crystal & symmetry & system & method & remark & surface energy [J/m²] \\
\hline
GaHf$_{2}$C & P6$_{3}$/mmc, no. 194 & (0001) surface plane & r2SCAN & - & 2.20 \\
Ti$_{4}$CaSr$_{3}$O$_{12}$ & C2, no. 5 & (11$\bar{3}$) surface plane & r2SCAN & - & 1.23 \\
CuMn & P4/mmm, no. 123 & (001) surface plane & r2SCAN & - & 1.81 \\
Pb$_{3}$Ca$_{9}$O$_{2}$ & P$\bar{3}$m1, no. 164 & (01$\bar{1}$2) surface plane & r2SCAN & - & 0.78 \\
PdLi$_{2}$O$_{3}$ & C2/m, no. 12 & (001) surface plane & r2SCAN & may be polar & 2.39 \\
V$_{3}$B$_{2}$ & P4/mbm, no. 127 & (110) surface plane & r2SCAN & - & 4.08 \\
Ta8B11 & Imm2 & (120) surface & r2SCAN & - & 3.14 \\
W$_{5}$Ge$_{3}$ & I4/mcm, no. 140 & (100) surface plane & r2SCAN & - & 1.49 \\
LaSiO$_{3}$F & P$\bar{6}$2c, no. 190 & (11$\bar{2}$2) surface plane & r2SCAN & - & 1.03 \\
CsCl-type HgLi & Pm$\bar{3}$m, no. 221 & (211) surface plane & r2SCAN & - & 0.62 \\
Hg$_{3}$SeS$_{2}$ & Cc, no. 9 & (13$\bar{3}$) surface plane & r2SCAN & - & 0.23 \\
Sc$_{2}$GeO$_{5}$ & C2/c, no. 15 & (310) surface plane & r2SCAN+rVV10 & - & 1.29 \\
NbMg$_{2}$N$_{3}$ & C2/c, no. 15 & (20$\bar{1}$) surface plane & r2SCAN & - & 1.00 \\
TiHf$_{2}$C$_{3}$ & P$\bar{3}$m1, no. 164 & (10$\bar{1}$2) surface plane & r2SCAN & - & 1.80 \\
Al$_{3}$Zn & Pm$\bar{3}$m, no. 221 & (110) surface plane & r2SCAN & - & 0.96 \\
CoCuLi$_{2}$O$_{4}$ & Imma, no. 74 & (110) surface plane & r2SCAN & - & 1.02 \\
MoLuO$_{4}$ & P$\bar{1}$, no. 2 & (11$\bar{1}$) surface plane & r2SCAN & - & 1.02 \\
Nb$_{2}$LaO$_{6}$ & C2/m, no. 12 & (10$\bar{1}$) surface plane & r2SCAN & perhaps lowered by a distortion & 0.71 \\
Al$_{2}$Pd$_{5}$Y & I4/mmm, no. 139 & (116) surface plane & r2SCAN+rVV10 & - & 1.92 \\
Ag$_{2}$SrGeS$_{4}$ & I222, no. 23 & (001) surface plane & r2SCAN & perhaps lowered by a distortion & 0.39 \\
Co$_{4}$Fe$_{3}$Si & I4/mmm, no. 139 & (116) surface plane & r2SCAN & - & 2.68 \\
Sn$_{2}$InI$_{5}$ & I4/mcm, no. 140 & (100) surface plane & r2SCAN+rVV10 & - & 0.22 \\
Pd$_{5}$YAs & P4/mmm, no. 123 & (113) surface plane & r2SCAN & - & 1.36 \\
Mg$_{3}$GeN$_{3}$ & R$\bar{3}$, no. 148 & (01$\bar{1}$2) surface plane & r2SCAN & - & 1.13 \\